Simulation summary

Q: What does DFT-PBEsol give for Ti$_{4}$VFe$_{5}$ in P4/mmm, tetragonal?
A: The net magnetization is 0.05 μB/atom.

Task: estimate the DFT-PBEsol result for a film, in (100) orientation, of SrMnRhGe$_{2}$ (about 8 Å thick, with Ti for the outermost Mn).
Answer: net magnetization 0.36 μB/atom

Q: What does DFT-HSE06 give for Ba$_{3}$FeC$_{4}$ in P$\bar{1}$, triclinic?
A: The net magnetization is 0.15 μB/atom.

Task: estimate the HISS result for the (001) surface of Ti2Fe3Pt4 in C2/m (23.0 Å film).
Answer: net magnetization 1.10 μB/atom

Task: estimate the SOGGA result for double perovskite Sr$_{2}$CoOsO$_{6}$ in I4/m, tetragonal.
Answer: net magnetization 0.42 μB/atom

Task: estimate the DFT (LDA) result for Mn$_{2}$GeI$_{6}$ in P$\bar{3}$1m, trigonal (remark: not the ground state).
Answer: net magnetization 1.11 μB/atom

Q: What does DFT (LDA) give for a (001) film of YMnGe (about 14 Å thick (on the ordered crystal's own axes))?
A: The net magnetization is 0.68 μB/atom.

Q: What does DFT-HSE06 give for ordered Hf$_{0.5}$Ti$_{0.5}$NbO$_{4}$ in Cmm2, orthorhombic?
A: The net magnetization is 0.17 μB/atom.

Q: What does DFT-HSE06 give for the (100) face of TiMoVO$_{6}$ in P4$_{2}$nm, tetragonal (7.0 Å film)?
A: The net magnetization is 0.26 μB/atom.

Q: What does DFT-r2SCAN give for Mn$_{4}$Pd$_{3}$Ni in Fmmm, orthorhombic?
A: The net magnetization is 2.31 μB/atom.

Task: estimate the BEEF-vdW result for HfCoNiIn in F$\bar{4}$3m, cubic.
Answer: net magnetization 0.21 μB/atom

Q: What does HSE12 give for the (10$\bar{1}$1) face of Co$_{2}$Al$_{3}$ in R$\bar{3}$m, rhombohedral (9.4 Å film)?
A: The net magnetization is 0.57 μB/atom.

Q: What does DFT-PBEsol give for the (001) surface of SmVO3 in Pnma (8.1 Å film)?
A: The net magnetization is 1.40 μB/atom.

Task: estimate the DFT-PBEsol result for the (100) face of NiBiO$_{4}$ in I4$_{1}$md, tetragonal (10.0 Å film).
Answer: net magnetization 0.10 μB/atom

Task: estimate the BEEF-vdW result for Fe$_{4}$Co in Fmmm, orthorhombic.
Answer: net magnetization 2.35 μB/atom

Q: What does DFT-HSE06 give for the (101) face of EuFe$_{2}$Si$_{2}$ in I4/mmm, tetragonal (3.6 Å film)?
A: The net magnetization is 2.20 μB/atom.

Task: estimate the PBEsol+SOC result for a (10-10) film of Ti2Sn (about 8 Å thick, with Ga for the outermost Sn).
Answer: net magnetization 0.15 μB/atom

Q: What does r2SCAN+rVV10 give for ZrTa$_{2}$MoS$_{8}$ in Pmm2, orthorhombic?
A: The net magnetization is 0.08 μB/atom.

Q: What does optPBE-vdW give for Ba2PtNi in R3m?
A: The net magnetization is 0.01 μB/atom.

Q: What does BEEF-vdW give for Co$_{3}$NiCu$_{3}$ in Imm2, orthorhombic?
A: The net magnetization is 0.76 μB/atom.

Q: What does PBEsol+U give for the (111) face of Cs$_{2}$MnBr$_{6}$ in Fm$\bar{3}$m, cubic (12.2 Å film)?
A: The net magnetization is 0.33 μB/atom.

Q: What does DFT-PBEsol give for the (10$\bar{1}$1) face of Nb$_{4}$VSn$_{2}$ in R$\bar{3}$m, rhombohedral (8.0 Å film)?
A: The net magnetization is 0.00 μB/atom.

Task: estimate the DFT-r2SCAN result for Mn$_{3}$V$_{9}$Si$_{4}$ in Pm$\bar{3}$m, cubic (remark: doubtful).
Answer: net magnetization 0.51 μB/atom

Q: What does DFT-PBEsol give for the (100) surface of Cs2VF4 in I4/mmm (10.6 Å film) (remark: not the ground state)?
A: The net magnetization is 0.43 μB/atom.